Pb₄SSe₂Te (112̄0) (space group R3m) (10.8 Å thin film) was studied in PET-OMat-S (machine-learned potential), where its surface energy γ equals 0.3 J/m2.
W₂S₃Se (space group P2/m) was studied in GFN1-xTB (tight binding) (remark: doubtful: it relaxed to a cell whose proportions differ from the given one's by over 8%), where its GH equals 37.34 GPa, its polycrystalline Young's modulus (Hill) equals 92.99 GPa and its Poisson's ratio (Voigt–Reuss–Hill average) equals 0.245.
The (101) surface of La2Sc4Ge3O2 (space group I4/mmm) (12.6 Å film) was studied in HSE12s (remark: doubtful: it includes the strain energy of another functional's geometry), where its surface energy γ equals 1.2 J/m2.
Mg₂AgAlS₄ (100) (space group I4̄2m) (8.5 Å thin film) was studied in PBEsol+D3(BJ), where its E_vac − E_CBM equals 4.5 eV.
A 2D form of PdCo₂Ta₄Se₁₂ was studied in GGA-PBEsol (remark: doubtful: the moment doesn't fit the electron count, so bands are partly filled on this k-mesh), where its theoretical HOMO-LUMO gap equals 0.000 eV.
Within r²SCAN, Pb3SnSe4 (space group C2/m) is found to have a V/N of 29 Å^3/atom.
The (100) surface of AmOCl (space group P4/nmm) (3.9 Å film) was studied in HSE, where its net magnetic moment μ equals 2.0 μ_B/atom.
Hg₇ZnAsTe₇ (space group Cm) (pair arrangement: intermediate) was studied in r²SCAN, where its a equals 15.72 Å, its b-axis length equals 9.069 Å, its length of lattice vector c equals 15.88 Å and its d_min(As–As) equals 6.247 Å.
KNaTl2Cl8 (space group I-4) was studied in TM, where its V/N equals 27 Å^3/atom.
The (11-20) surface of LiN3 (space group R-3m) (4.9 Å film) was studied in WC, where its IP equals 5.8 eV.
Within r²SCAN+rVV10+SOC, Pb2CdSeTe2 (space group P3m1) is found to have a theoretical bandgap energy of 0.3 eV.
Within r²SCAN, SrMg4Ge3 (space group P4/mmm) is found to have an a of 4.538 Å and a length of lattice vector c of 8.776 Å.
La₆GeTe₃S₂ (space group C2/m) was studied in r²SCAN, where its electronic DOS in a window of about ±0.4 eV centered on the Fermi energy equals 0.460 states/eV per atom.
Sr₂In₃Bi₂ (110) (space group C2/m) (9.5 Å thin film) was studied in HSE, where its work function equals 3.2 eV.
Within HSE, the (100) surface of W2CoPt (space group I4/mmm) (7.5 Å film) is found to have a work function of 4.6 eV.
Within HSE, a neutral vacancy on the tantalum sublattice in FeTa₂S₆ (space group C2/m) (27-atom supercell, referenced to the pure elements) (remark: doubtful: it includes the strain energy of another functional's geometry) is found to have an E_f of 6.4 eV.
Within r²SCAN, a (100) slab of Cs₃Rb₂I₅ (~8 Å thick ({211} of the parent cubic lattice)) is found to have an IP of 4.9 eV.
Within HSE, Pd₅Au (100) (space group C2/m) (9.0 Å thin film) is found to have a work function of 5.4 eV.
The (100) surface of CaAuCuGe2 (space group I-4m2) (4.2 Å film) was studied in LDA, where its theoretical bandgap energy equals 0.0 eV.
Within MS1, Sc₂Pd₂Sn (space group P4/mbm) is found to have an electronic DOS in a window of about ±0.2 eV centered on the Fermi energy of 0.505 states/eV per atom.
Hf₅Ti₃C₂N₄ (space group P1) was studied in GGA-PBEsol, where its V/N equals 12 Å^3/atom.
A neutral nickel antisite on the aluminum site (4-fold site) in NiZn₂Al₆ (space group P31m) (27-atom supercell) was studied in SG4, where its electronic DOS in a window of about ±0.4 eV centered on the Fermi energy equals 0.375 states/eV per atom.
Within PBEsol+DMFT, LaPdNiSb₂ (100) (space group P4/nmm) (4.6 Å thin film) is found to have a maximum PM-phase persistent d-shell moment of 0.088 μB, a highest instantaneous on-site magnetic moment of the d electrons of 1.008 μB and a mass enhancement factor of 1.168.
Germanium incorporated on the aluminum sublattice (next to 4 Rh and 4 Ru) in RuRhCoAl₃ (space group P4mm) (site fraction 1/12) was studied in optB88-vdW, where its electronic DOS in a window of about ±0.4 eV centered on the Fermi energy equals 0.356 states/eV per atom.
Within HISS, silver chloride (110) (space group P4₂/mnm) (22.5 Å thin film) (remark: doubtful: the cells may differ in a second way, such as a distortion that only some of them made, so their differences needn't come from the stated change) is found to have an E_vac − E_CBM of 4.3 eV. Measurements on AgCl (Fm-3m) find an electron affinity of 3 eV.
Within GGA-PBEsol, a neutral Hf vacancy in HfFeIr2Co2Ga2 (space group P-4m2) (32-atom cell) is found to have an electronic DOS in a window of about ±0.4 eV centered on the Fermi energy of 0.640 states/eV per atom, a spin polarisation near the Fermi level of -37.52 %, a total spin moment ms of the cell of 18.5 μB and a maximum atom-resolved spin moment of 2.773 μB.
Within DD-PBE0, sodium incorporated on the magnesium sublattice in Mg₂Cd₃Se₂Te₃ (space group I4̄m2) (site fraction 1/6) (remark: doubtful) is found to have a total spin moment ms of the cell of 0.250 μB and a maximum atom-resolved spin moment of 0.085 μB.
Within r²SCAN+rVV10, a neutral hydrogen interstitial in HfFeCo₄ (space group F4̄3m) (24-atom supercell) is found to have an electronic DOS in a window of about ±0.4 eV centered on the Fermi energy of 0.882 states/eV per atom, a spin polarisation near the Fermi level of -57.82 %, a total spin moment ms of the cell of 34.86 μB and a maximum atom-resolved spin moment of 3.096 μB.
Cu substituting for V in scheelite-type ScVO4 (space group I41/a) (1 in 10) was studied in r²SCAN+D3(BJ)-ATM, where its theoretical HOMO-LUMO gap equals 0.178 eV.
Ga4AlBAs4Sb2 (space group Cm) was studied in GGA-PBEsol, where its incompressibility equals 69 GPa.
Within r²SCAN, a neutral In vacancy (site 2 of 4) in In4GaP2Sb3 (space group P1) (30-atom cell) is found to have a mean outward displacement of first-shell atoms from the defect site of -0.216 Å and a largest displacement of a host atom of 0.497 Å.
Within r²SCAN, a neutral Cu vacancy (site 2 of 3) in AgCu2 (space group C2/m) (36-atom cell, Ag-rich) is found to have an E_f of 1.0 eV.